DFT results

At the r2SCAN+rVV10//rev-vdW-DF2 level, the reaction Al(N(CH3)2)3* → Al(N(CH3)2)2* + N(CH3)2* on Al-terminated RuAl(100) precovered with 5.0 Cl per nm² (1.61 nm² cell) (remark: the same calculation in rev-vdW-DF2 missed its lab check on clean surfaces' barriers; the layer rearranges into a higher form than its reference, and a lower one may exist; it binds differently on the clean surface) shows a transition-state destabilization relative to the clean surface, both energies referenced to the gas (positive = less stable) of 0.04 eV.
At the ωB97X-D3(BJ) level, the protonolysis reaction ReCl5 + CH3CH(CH3)OH → Re(CH3CH(CH3)O)Cl4 + HCl in the gas phase shows an internuclear separation of the reacting Re–Cl bond in the first reactant of 2.29 angstrom, a first-reactant Mayer bond order for the Re–Cl bond that undergoes reaction of 1.04, a Hirshfeld partial charge on the Re atom of the first reactant of 0.46 e, a length of the reacting H–O bond in the second reactant of 0.96 angstrom and a H-O Mayer BO (reacting bond, reactant 2) of 0.98.
At the ωB97X-D3(BJ) level, the pre-reaction complex of the gas-phase protolysis AlH(CH3)2 + HN(CH3)2 → Al(N(CH3)2)(CH3)2 + H2 (singlet) shows an entropy change from the isolated reactants at 298 K and 1 bar of -173.4 J/(mol K) and a Hirshfeld charge of the first reactant fragment of -0.33 e.
According to DD-r2SCAN, Bi on Al's site in rhombohedral LaAlO3 (space group R-3c) (net spin 0 μB at charge +2 and 1 μB at charge +1) (remark: one charge is never the lowest (negative U); such values missed their lab check) has a vertical emission energy for radiative capture of an electron by the defect in charge state +2 of 1.16 eV, a vertical electron photoionization energy of the defect in charge state +1 of 4.02 eV, a photon energy of vertical emission on hole capture at charge +1, if radiative of 2.23 eV and a vertical absorption energy for exciting a valence band electron to the defect at charge +2 of 5.08 eV.
According to r2SCAN, an O atom (bonded to 3 In and 1 Ga; to 2 In and 1 Ga without the defect; 3.76 Å from the defect) at interstitial H (charge -1; as a hydroxyl; nearest metals Ga at 2.3 Å, Zn at 2.5 Å, In at 2.6 Å, Ga at 3.1 Å and In at 3.1 Å) in a-InGaZnO (In:Ga:Zn = 2:3:1) (remark: such values missed their lab check; a learned potential made the glass; metals trap two of the electrons, and in HSE06 such forms are almost never as stable as charge +1; includes a lasting rearrangement of the glass) has a ¹⁷O C_Q of 2.91 MHz and an electric-field-gradient (EFG) asymmetry η of 0.54.
At the RPBE on r2SCAN geometries level, the Zr(Si) defect in tetragonal molybdenum disilicide (space group I4/mmm) (remark: not checked against measurements; may not be converged with the cell's size) shows a dissolution energy of Zr with elemental bulk Zr and Si as reference states of 1.92 eV.
According to HSE06 on r2SCAN geometries, an O atom (bonded to 2 Ga and 1 Zn; 2.88 Å from the defect) at an O vacancy holding two H (charge +2; as one H on metal and a hydroxyl; the missing O was bonded to 4 Zn; nearest metals Zn at 1.8 Å, Zn at 1.9 Å, Zn at 2.1 Å, Zn at 2.4 Å and Zn at 3.4 Å) in amorphous GaZnO_x (Ga/Zn = 1/2) (remark: such values missed their lab check; a learned potential made the glass) has a ¹⁷O C_Q of 5.68 MHz.
According to HSE06 ΔSCF, an added Cl atom (bonded to 1 Al at 2.18 Å and 1 In at 2.58 Å with an angle of 108°; 2.1 Å into the amorphous Al2O3 from the interface) at an O vacancy with added Cl (charge +1; 2.1 Å into the amorphous Al2O3 from the interface) in a stack of amorphous Al2O3 film on amorphous InGaZnO4 (remark: atoms' shifts narrowly missed their lab check; one small model of the interface; includes a wider rearrangement of the stack) has a core-level Cl 2p3/2 binding energy (on a scale that puts the mean O 1s line of the amorphous Al2O3 at 531 eV, calibrated to one measured line of each element) of 199.90 eV.